Relaxed structures from a DFT study of MgCp2 adsorbed on chlorinated rutile TiO2(110), with 2.6 terminal Cl and 2.6 bridging Cl per nm²

They can include metastable forms and reference structures, such as a clean host or a free molecule. Learned potentials proposed many of the starting structures, and made any amorphous part.

A slab (C10Cl6H22MgO75Ti36), relaxed in r2SCAN+rVV10 with the first 54 atoms held:
150
Lattice="10.9719 0 0 3.3121 10.4601 0 0 0 32" pbc="T T F"
H 0.694 0.504 5
H 3.074 2.247 5
H 5.455 3.991 5
H 7.835 5.734 5
H 10.216 7.477 5
H 12.597 9.221 5
H 6.2 1.511 5.433
O 2.484 1.582 5.391
O 4.865 3.325 5.391
H 8.581 3.255 5.433
H 10.962 4.998 5.433
O 7.245 5.068 5.391
H 2.371 6.741 5.433
O 9.626 6.812 5.391
H 4.751 8.485 5.433
O 12.007 8.555 5.391
H 7.132 10.228 5.433
O 3.415 10.299 5.391
O 6.676 0.872 6.001
O 9.057 2.615 6.001
O 11.438 4.358 6.001
O 2.846 6.102 6.001
O 5.227 7.845 6.001
O 7.608 9.588 6.001
Ti 0 0 7.27
Ti 5.486 0 7.27
O 9.032 0.152 7.27
O 4.321 1.591 7.27
Ti 2.381 1.743 7.27
Ti 7.867 1.743 7.27
O 11.413 1.895 7.27
O 6.701 3.335 7.27
Ti 4.761 3.487 7.27
Ti 10.247 3.487 7.27
O 2.821 3.639 7.27
O 9.082 5.078 7.27
Ti 1.656 5.23 7.27
Ti 7.142 5.23 7.27
O 5.202 5.382 7.27
O 11.463 6.821 7.27
Ti 4.037 6.973 7.27
Ti 9.523 6.973 7.27
O 7.583 7.125 7.27
O 2.871 8.565 7.27
Ti 6.417 8.717 7.27
Ti 11.903 8.717 7.27
O 9.963 8.869 7.27
O 5.252 10.308 7.27
O 6.676 0.872 8.538
O 9.057 2.615 8.538
O 11.438 4.358 8.538
O 2.846 6.102 8.538
O 5.227 7.845 8.538
O 7.608 9.588 8.538
O 2.412 1.744 9.299
O 4.76 3.456 9.292
O 7.164 5.221 9.271
O 9.557 6.979 9.293
O 11.908 8.707 9.289
O 3.333 10.456 9.275
Ti 5.907 4.31 10.441
Ti 13.098 9.568 10.397
O 8.626 0.712 10.538
Ti 1.282 0.919 10.484
O 10.996 2.454 10.535
Ti 9.072 2.623 10.547
O 7.136 2.753 10.539
O 2.416 4.202 10.539
O 9.505 4.492 10.537
O 4.801 5.946 10.524
Ti 8.371 6.127 10.458
O 11.893 6.246 10.533
O 7.184 7.69 10.528
O 3.3 7.992 10.53
Ti 7.611 9.59 10.523
O 5.688 9.732 10.536
Ti 6.694 0.854 10.566
O 4.762 1.01 10.566
Ti 11.462 4.35 10.585
Ti 2.857 6.097 10.551
Ti 5.235 7.833 10.641
O 9.566 9.44 10.55
Ti 3.593 2.617 10.728
Ti 10.696 7.803 10.651
O 2.376 1.72 11.846
O 4.797 3.498 11.832
O 7.168 5.211 11.758
O 9.532 6.964 11.826
O 11.936 8.71 11.846
O 3.31 10.452 11.784
O 11.464 4.365 12.498
O 2.847 6.102 12.489
O 5.232 7.845 12.532
O 7.611 9.578 12.501
O 6.706 0.88 12.576
O 9.064 2.599 12.563
Ti 7.16 5.221 13.521
Ti 3.322 10.455 13.553
Ti 7.895 1.748 13.674
Ti 11.925 8.695 13.722
O 11.399 1.867 13.838
O 6.739 3.346 13.829
Ti 10.404 3.585 13.849
O 9.081 5.08 13.808
O 5.26 5.392 13.767
Ti 3.951 6.889 13.794
O 7.57 7.088 13.778
O 2.897 8.582 13.837
Ti 6.466 8.746 13.801
O 5.217 10.275 13.823
O 9.051 0.158 13.861
O 4.333 1.601 13.869
O 2.848 3.594 13.857
Ti 1.705 5.223 13.948
O 11.461 6.852 13.901
O 9.993 8.87 13.854
Ti 8.691 10.39 13.872
Ti 2.38 1.729 14.029
Ti 4.792 3.506 14.008
Ti 9.507 6.963 13.997
O 11.476 4.374 15.031
O 2.898 6.07 15.001
O 7.588 9.558 14.991
Cl 9.065 2.728 15.646
Cl 5.29 7.776 15.642
Cl 6.639 0.846 15.655
H 11.104 9.02 15.958
Cl 2.253 1.599 16.249
Cl 4.883 3.716 16.225
Cl 9.301 6.929 16.236
C 12.113 8.823 16.313
H 9.703 0.421 16.411
C 13.058 9.838 16.689
H 11.986 6.67 16.914
C 12.502 7.616 16.975
C 3.035 9.253 17.538
C 2.688 7.88 17.72
H 3.9 9.749 17.953
H 3.252 7.154 18.286
H 8.907 9.69 18.352
Mg 11.877 9.19 18.59
H 7.115 1.357 18.966
C 9.688 9.717 19.099
C 7.183 0.379 19.419
H 9.658 7.647 19.927
C 10.089 8.637 19.926
C 11.397 10.453 20.445
C 11.146 9.09 20.76
H 8.815 0.63 20.922
H 11.65 8.51 21.519

A slab (C10Cl6H22MgO75Ti36), relaxed in r2SCAN+rVV10 with the first 54 atoms held:
150
Lattice="10.9719 0 0 3.3121 10.4601 0 0 0 32" pbc="T T F"
H 0.694 0.504 5
H 3.074 2.247 5
H 5.455 3.991 5
H 7.835 5.734 5
H 10.216 7.477 5
H 12.597 9.221 5
H 6.2 1.511 5.433
O 2.484 1.582 5.391
O 4.865 3.325 5.391
H 8.581 3.255 5.433
H 10.962 4.998 5.433
O 7.245 5.068 5.391
H 2.371 6.741 5.433
O 9.626 6.812 5.391
H 4.751 8.485 5.433
O 12.007 8.555 5.391
H 7.132 10.228 5.433
O 3.415 10.299 5.391
O 6.676 0.872 6.001
O 9.057 2.615 6.001
O 11.438 4.358 6.001
O 2.846 6.102 6.001
O 5.227 7.845 6.001
O 7.608 9.588 6.001
Ti 0 0 7.27
Ti 5.486 0 7.27
O 9.032 0.152 7.27
O 4.321 1.591 7.27
Ti 2.381 1.743 7.27
Ti 7.867 1.743 7.27
O 11.413 1.895 7.27
O 6.701 3.335 7.27
Ti 4.761 3.487 7.27
Ti 10.247 3.487 7.27
O 2.821 3.639 7.27
O 9.082 5.078 7.27
Ti 1.656 5.23 7.27
Ti 7.142 5.23 7.27
O 5.202 5.382 7.27
O 11.463 6.821 7.27
Ti 4.037 6.973 7.27
Ti 9.523 6.973 7.27
O 7.583 7.125 7.27
O 2.871 8.565 7.27
Ti 6.417 8.717 7.27
Ti 11.903 8.717 7.27
O 9.963 8.869 7.27
O 5.252 10.308 7.27
O 6.676 0.872 8.538
O 9.057 2.615 8.538
O 11.438 4.358 8.538
O 2.846 6.102 8.538
O 5.227 7.845 8.538
O 7.608 9.588 8.538
O 2.413 1.74 9.302
O 4.762 3.454 9.293
O 7.165 5.217 9.274
O 9.552 6.973 9.288
O 11.914 8.704 9.284
O 3.339 10.457 9.274
Ti 5.909 4.307 10.441
Ti 13.108 9.573 10.384
O 8.628 0.71 10.532
Ti 1.288 0.919 10.496
O 10.999 2.452 10.536
O 7.137 2.751 10.544
O 2.417 4.2 10.538
O 9.505 4.49 10.54
O 4.801 5.945 10.521
Ti 8.366 6.119 10.473
O 11.897 6.247 10.534
O 7.183 7.686 10.527
O 3.298 7.99 10.538
O 9.565 9.436 10.543
Ti 7.613 9.588 10.528
O 5.687 9.729 10.54
Ti 6.696 0.849 10.572
O 4.763 1.007 10.569
Ti 9.072 2.62 10.55
Ti 11.464 4.344 10.593
Ti 2.859 6.093 10.55
Ti 5.237 7.83 10.644
Ti 10.682 7.786 10.621
Ti 3.596 2.615 10.726
O 4.797 3.497 11.832
O 7.163 5.219 11.763
O 9.537 6.96 11.818
O 11.918 8.724 11.829
O 3.31 10.45 11.787
O 2.382 1.717 11.85
O 11.468 4.363 12.5
O 2.856 6.083 12.493
O 5.239 7.835 12.538
O 7.615 9.566 12.506
O 6.708 0.868 12.575
O 9.07 2.59 12.559
Ti 7.161 5.229 13.53
Ti 3.321 10.451 13.563
Ti 7.884 1.761 13.681
Ti 11.889 8.742 13.653
O 9.052 0.149 13.848
O 11.412 1.86 13.834
O 6.746 3.346 13.825
O 9.083 5.068 13.801
O 5.258 5.387 13.772
Ti 3.935 6.901 13.787
O 7.59 7.083 13.812
O 2.884 8.568 13.817
Ti 6.484 8.733 13.804
O 5.215 10.26 13.841
O 4.336 1.596 13.867
O 2.852 3.593 13.87
Ti 10.403 3.568 13.851
O 11.481 6.86 13.887
O 9.993 8.856 13.87
Ti 8.694 10.398 13.89
Ti 2.388 1.719 14.034
Ti 4.785 3.516 14.008
Ti 1.696 5.226 13.961
Ti 9.545 6.937 14.026
O 11.473 4.366 15.032
O 2.878 6.097 15.016
O 7.586 9.558 14.999
Cl 6.663 0.825 15.637
Cl 9.086 2.686 15.629
Cl 5.304 7.733 15.655
H 12.556 7.871 15.992
H 3.634 9.662 16.079
Cl 4.906 3.7 16.224
Cl 2.278 1.603 16.254
Cl 9.426 6.848 16.252
C 12.559 8.825 16.514
C 13.658 9.738 16.597
C 11.613 9.211 17.503
C 10.066 0.211 17.615
H 10.671 8.724 17.695
H 10.698 1.04 17.897
H 3.83 5.852 17.924
C 12.116 10.343 18.178
Mg 13.571 8.525 18.586
C 3.657 6.487 18.782
H 5.501 7.741 18.857
H 8.296 0.433 18.957
C 4.535 7.488 19.271
H 12.634 5.805 19.509
C 2.51 6.465 19.616
C 3.931 8.088 20.407
C 2.678 7.454 20.621
H 4.36 8.869 21.017
H 12.957 7.671 21.421

A slab (C10Cl6H22MgO75Ti36), relaxed in r2SCAN+rVV10 with the first 54 atoms held:
150
Lattice="10.9719 0 0 3.3121 10.4601 0 0 0 32" pbc="T T F"
H 0.694 0.504 5
H 3.074 2.247 5
H 5.455 3.991 5
H 7.835 5.734 5
H 10.216 7.477 5
H 12.597 9.221 5
H 6.2 1.511 5.433
O 2.484 1.582 5.391
O 4.865 3.325 5.391
H 8.581 3.255 5.433
H 10.962 4.998 5.433
O 7.245 5.068 5.391
H 2.371 6.741 5.433
O 9.626 6.812 5.391
H 4.751 8.485 5.433
O 12.007 8.555 5.391
H 7.132 10.228 5.433
O 3.415 10.299 5.391
O 6.676 0.872 6.001
O 9.057 2.615 6.001
O 11.438 4.358 6.001
O 2.846 6.102 6.001
O 5.227 7.845 6.001
O 7.608 9.588 6.001
Ti 0 0 7.27
Ti 5.486 0 7.27
O 9.032 0.152 7.27
O 4.321 1.591 7.27
Ti 2.381 1.743 7.27
Ti 7.867 1.743 7.27
O 11.413 1.895 7.27
O 6.701 3.335 7.27
Ti 4.761 3.487 7.27
Ti 10.247 3.487 7.27
O 2.821 3.639 7.27
O 9.082 5.078 7.27
Ti 1.656 5.23 7.27
Ti 7.142 5.23 7.27
O 5.202 5.382 7.27
O 11.463 6.821 7.27
Ti 4.037 6.973 7.27
Ti 9.523 6.973 7.27
O 7.583 7.125 7.27
O 2.871 8.565 7.27
Ti 6.417 8.717 7.27
Ti 11.903 8.717 7.27
O 9.963 8.869 7.27
O 5.252 10.308 7.27
O 6.676 0.872 8.538
O 9.057 2.615 8.538
O 11.438 4.358 8.538
O 2.846 6.102 8.538
O 5.227 7.845 8.538
O 7.608 9.588 8.538
O 2.416 1.745 9.298
O 4.764 3.459 9.292
O 7.165 5.221 9.269
O 9.557 6.978 9.291
O 11.905 8.705 9.293
O 3.331 10.454 9.278
Ti 8.373 6.116 10.405
Ti 13.086 9.56 10.449
O 8.627 0.716 10.535
Ti 1.272 0.902 10.46
O 10.996 2.453 10.532
Ti 9.082 2.61 10.547
O 7.135 2.752 10.541
O 2.416 4.202 10.538
Ti 5.894 4.301 10.462
O 9.507 4.495 10.54
O 4.802 5.945 10.524
Ti 2.863 6.09 10.546
O 11.891 6.244 10.534
O 7.187 7.688 10.532
O 3.304 7.991 10.527
Ti 7.622 9.573 10.523
O 5.688 9.73 10.533
Ti 6.683 0.869 10.565
O 4.762 1.01 10.566
Ti 11.457 4.358 10.583
Ti 5.233 7.839 10.643
O 9.563 9.438 10.551
Ti 3.577 2.606 10.728
Ti 10.765 7.855 10.662
O 2.373 1.716 11.841
O 4.795 3.495 11.833
O 7.174 5.213 11.755
O 9.537 6.969 11.848
O 11.94 8.714 11.832
O 3.313 10.453 11.79
O 11.464 4.361 12.496
O 2.849 6.103 12.483
O 5.226 7.848 12.534
O 7.606 9.576 12.502
O 6.706 0.874 12.576
O 9.067 2.593 12.561
Ti 7.172 5.218 13.515
Ti 0.008 0.014 13.559
Ti 7.901 1.739 13.671
O 11.399 1.867 13.836
O 6.741 3.341 13.826
O 2.851 3.589 13.848
O 9.082 5.077 13.797
O 5.262 5.386 13.764
Ti 3.976 6.857 13.789
Ti 9.522 7.002 13.776
O 7.566 7.089 13.769
Ti 6.462 8.746 13.813
O 5.213 10.274 13.825
O 9.052 0.158 13.871
O 4.332 1.598 13.861
Ti 10.39 3.604 13.855
Ti 1.72 5.2 13.931
O 11.455 6.843 13.899
O 2.9 8.58 13.864
Ti 11.984 8.675 13.936
O 9.986 8.865 13.862
Ti 8.692 10.384 13.863
Ti 2.376 1.726 14.024
Ti 4.804 3.486 14.008
O 11.48 4.378 15.028
O 2.906 6.052 14.989
O 7.588 9.56 14.993
Cl 9.07 2.716 15.643
Cl 5.282 7.776 15.649
Cl 6.616 0.87 15.651
H 10.951 9.131 16.001
Cl 2.259 1.598 16.244
Cl 4.877 3.719 16.22
Cl 9.186 6.843 16.242
C 11.979 8.809 16.202
H 9.559 0.383 16.523
H 11.941 6.562 16.602
C 12.924 9.781 16.708
C 12.338 7.538 16.848
C 13.834 9.139 17.514
C 2.507 7.764 17.597
Mg 10.383 8.065 17.931
H 3.706 9.602 18.004
H 3.067 6.997 18.114
H 8.141 10.073 18.248
H 7.312 0.488 18.804
C 8.876 9.559 18.852
C 10.189 10.019 19.141
H 7.808 7.7 19.466
C 8.7 8.308 19.495
C 10.824 9.051 19.959
C 9.905 7.989 20.175
H 11.828 9.115 20.353
H 10.079 7.112 20.783

A slab (C10Cl6H22MgO75Ti36), relaxed in r2SCAN+rVV10 with the first 54 atoms held:
150
Lattice="10.9719 0 0 3.3121 10.4601 0 0 0 32" pbc="T T F"
H 0.694 0.504 5
H 3.074 2.247 5
H 5.455 3.991 5
H 7.835 5.734 5
H 10.216 7.477 5
H 12.597 9.221 5
H 6.2 1.511 5.433
O 2.484 1.582 5.391
O 4.865 3.325 5.391
H 8.581 3.255 5.433
H 10.962 4.998 5.433
O 7.245 5.068 5.391
H 2.371 6.741 5.433
O 9.626 6.812 5.391
H 4.751 8.485 5.433
O 12.007 8.555 5.391
H 7.132 10.228 5.433
O 3.415 10.299 5.391
O 6.676 0.872 6.001
O 9.057 2.615 6.001
O 11.438 4.358 6.001
O 2.846 6.102 6.001
O 5.227 7.845 6.001
O 7.608 9.588 6.001
Ti 0 0 7.27
Ti 5.486 0 7.27
O 9.032 0.152 7.27
O 4.321 1.591 7.27
Ti 2.381 1.743 7.27
Ti 7.867 1.743 7.27
O 11.413 1.895 7.27
O 6.701 3.335 7.27
Ti 4.761 3.487 7.27
Ti 10.247 3.487 7.27
O 2.821 3.639 7.27
O 9.082 5.078 7.27
Ti 1.656 5.23 7.27
Ti 7.142 5.23 7.27
O 5.202 5.382 7.27
O 11.463 6.821 7.27
Ti 4.037 6.973 7.27
Ti 9.523 6.973 7.27
O 7.583 7.125 7.27
O 2.871 8.565 7.27
Ti 6.417 8.717 7.27
Ti 11.903 8.717 7.27
O 9.963 8.869 7.27
O 5.252 10.308 7.27
O 6.676 0.872 8.538
O 9.057 2.615 8.538
O 11.438 4.358 8.538
O 2.846 6.102 8.538
O 5.227 7.845 8.538
O 7.608 9.588 8.538
O 2.426 1.752 9.313
O 4.781 3.469 9.336
O 7.142 5.207 9.307
O 9.558 6.982 9.309
O 11.909 8.708 9.324
O 3.317 10.444 9.302
Ti 1.22 0.877 10.388
Ti 8.351 6.1 10.381
Ti 6.679 0.861 10.516
O 11.003 2.452 10.55
Ti 9.067 2.616 10.486
O 2.416 4.198 10.537
Ti 11.46 4.358 10.493
O 9.511 4.5 10.546
Ti 2.854 6.094 10.525
O 11.886 6.243 10.546
O 7.182 7.683 10.546
Ti 7.611 9.578 10.499
Ti 13.062 9.555 10.542
O 8.631 0.724 10.567
O 4.755 1.013 10.578
Ti 3.627 2.644 10.618
O 7.136 2.757 10.575
Ti 5.914 4.316 10.558
O 4.803 5.946 10.565
Ti 5.233 7.837 10.575
Ti 10.777 7.875 10.595
O 3.301 7.992 10.566
O 9.556 9.433 10.566
O 5.68 9.736 10.554
O 0.021 0.023 11.807
O 7.211 5.216 11.838
O 2.382 1.734 11.868
O 4.777 3.495 11.884
O 9.521 6.939 11.857
O 11.913 8.714 11.867
O 11.477 4.352 12.514
O 2.821 6.07 12.536
O 7.596 9.561 12.536
O 6.697 0.873 12.608
O 9.058 2.645 12.627
O 5.242 7.833 12.581
Ti 7.155 5.214 13.604
Ti 9.525 7.012 13.639
Ti 3.329 10.427 13.569
Ti 2.426 1.72 13.681
Ti 7.836 1.721 13.69
Ti 10.446 3.48 13.679
O 5.264 5.398 13.83
Ti 3.944 6.887 13.75
O 2.889 8.585 13.792
Ti 6.45 8.715 13.81
O 5.226 10.297 13.843
O 9.073 0.175 13.868
O 4.332 1.606 13.89
O 11.443 1.866 13.901
O 6.751 3.35 13.899
O 11.419 6.836 13.925
O 7.588 7.091 13.899
O 9.964 8.849 13.903
Ti 8.665 10.364 13.902
Ti 4.763 3.513 14.034
O 2.825 3.589 13.952
Ti 1.682 5.26 14.02
Ti 11.929 8.726 14.007
O 9.091 5.098 14.087
O 2.865 6.101 15.04
O 7.569 9.572 15.034
O 11.38 4.388 15.073
Cl 6.653 0.84 15.657
Cl 5.15 7.892 15.669
Cl 9.172 2.558 15.755
Mg 9.726 4.903 16.101
Cl 12.143 8.765 16.245
Cl 4.931 3.695 16.264
Cl 2.47 1.279 16.45
H 9.234 7.954 16.369
H 7.036 6.392 16.545
H 11.482 2.509 16.767
C 9.165 7 16.878
C 7.99 6.202 17.015
H 2.394 4.378 17.145
C 1.369 2.36 17.424
C 10.161 6.442 17.733
C 1.994 3.654 17.838
C 8.265 5.163 17.924
H 11.159 6.829 17.874
H 7.577 4.382 18.213
C 9.608 5.304 18.366
C 0.986 1.69 18.706
H 0.532 0.712 18.752
H 10.118 4.66 19.067
C 1.895 3.749 19.172
C 1.272 2.531 19.711
H 2.207 4.593 19.772
H 1.074 2.357 20.76

A slab (C10Cl6H22MgO75Ti36, net moment 2 μB), relaxed in r2SCAN+rVV10 with the first 54 atoms held:
150
Lattice="10.9719 0 0 3.3121 10.4601 0 0 0 32" pbc="T T F"
H 0.694 0.504 5
H 3.074 2.247 5
H 5.455 3.991 5
H 7.835 5.734 5
H 10.216 7.477 5
H 12.597 9.221 5
H 6.2 1.511 5.433
O 2.484 1.582 5.391
O 4.865 3.325 5.391
H 8.581 3.255 5.433
H 10.962 4.998 5.433
O 7.245 5.068 5.391
H 2.371 6.741 5.433
O 9.626 6.812 5.391
H 4.751 8.485 5.433
O 12.007 8.555 5.391
H 7.132 10.228 5.433
O 3.415 10.299 5.391
O 6.676 0.872 6.001
O 9.057 2.615 6.001
O 11.438 4.358 6.001
O 2.846 6.102 6.001
O 5.227 7.845 6.001
O 7.608 9.588 6.001
Ti 0 0 7.27
Ti 5.486 0 7.27
O 9.032 0.152 7.27
O 4.321 1.591 7.27
Ti 2.381 1.743 7.27
Ti 7.867 1.743 7.27
O 11.413 1.895 7.27
O 6.701 3.335 7.27
Ti 4.761 3.487 7.27
Ti 10.247 3.487 7.27
O 2.821 3.639 7.27
O 9.082 5.078 7.27
Ti 1.656 5.23 7.27
Ti 7.142 5.23 7.27
O 5.202 5.382 7.27
O 11.463 6.821 7.27
Ti 4.037 6.973 7.27
Ti 9.523 6.973 7.27
O 7.583 7.125 7.27
O 2.871 8.565 7.27
Ti 6.417 8.717 7.27
Ti 11.903 8.717 7.27
O 9.963 8.869 7.27
O 5.252 10.308 7.27
O 6.676 0.872 8.538
O 9.057 2.615 8.538
O 11.438 4.358 8.538
O 2.846 6.102 8.538
O 5.227 7.845 8.538
O 7.608 9.588 8.538
O 2.423 1.75 9.31
O 4.782 3.468 9.333
O 7.145 5.207 9.304
O 9.555 6.98 9.306
O 11.909 8.71 9.322
O 3.318 10.446 9.299
Ti 1.219 0.875 10.387
Ti 8.352 6.098 10.382
Ti 6.684 0.86 10.505
Ti 9.067 2.614 10.478
O 2.421 4.193 10.539
Ti 11.461 4.356 10.49
Ti 2.855 6.09 10.524
O 11.883 6.248 10.55
O 7.184 7.677 10.547
Ti 13.063 9.549 10.544
Ti 7.617 9.578 10.494
O 8.634 0.72 10.571
O 4.75 1.016 10.582
O 11.006 2.449 10.552
Ti 3.631 2.641 10.617
O 7.134 2.761 10.58
Ti 5.913 4.315 10.56
O 9.509 4.504 10.55
O 4.807 5.941 10.565
Ti 5.236 7.838 10.575
Ti 10.779 7.873 10.593
O 3.298 7.996 10.568
O 9.558 9.426 10.569
O 5.676 9.739 10.556
O 0.018 0.026 11.809
O 7.21 5.215 11.841
O 2.382 1.735 11.868
O 4.776 3.495 11.883
O 9.522 6.94 11.857
O 11.913 8.714 11.866
O 11.478 4.346 12.518
O 2.824 6.069 12.538
O 7.599 9.558 12.536
O 6.699 0.871 12.613
O 9.061 2.641 12.63
O 5.24 7.827 12.582
Ti 7.156 5.213 13.605
Ti 9.527 7.009 13.637
Ti 3.329 10.426 13.568
Ti 2.428 1.715 13.679
Ti 7.836 1.72 13.692
Ti 10.445 3.478 13.68
O 5.265 5.394 13.835
Ti 3.945 6.886 13.751
O 2.887 8.585 13.794
Ti 6.454 8.714 13.806
O 5.227 10.293 13.833
O 9.073 0.172 13.873
O 4.334 1.605 13.889
O 11.447 1.863 13.912
O 6.748 3.349 13.903
O 11.421 6.835 13.924
O 7.591 7.09 13.897
O 9.966 8.846 13.905
Ti 8.668 10.363 13.899
Ti 4.764 3.512 14.039
O 2.826 3.586 13.953
Ti 1.685 5.257 14.024
Ti 11.929 8.724 14.011
O 9.093 5.097 14.086
O 2.865 6.099 15.043
O 7.569 9.57 15.032
O 11.381 4.389 15.077
Cl 6.652 0.837 15.659
Cl 5.149 7.894 15.668
Cl 9.168 2.559 15.757
Mg 9.727 4.902 16.104
Cl 12.14 8.758 16.248
Cl 4.919 3.695 16.268
Cl 2.497 1.252 16.443
H 9.208 7.952 16.358
H 7.021 6.373 16.523
H 11.511 2.497 16.685
C 9.143 6.998 16.869
C 7.973 6.192 16.999
H 2.42 4.306 17.281
C 1.347 2.298 17.392
C 10.136 6.452 17.734
C 1.96 3.56 17.91
C 8.249 5.159 17.915
H 11.129 6.847 17.883
H 7.564 4.374 18.201
C 9.587 5.312 18.367
H 0.389 0.606 18.573
C 0.861 1.576 18.608
H 10.096 4.675 19.075
C 1.765 3.593 19.238
C 1.086 2.363 19.671
H 2.045 4.402 19.899
H 0.81 2.144 20.693
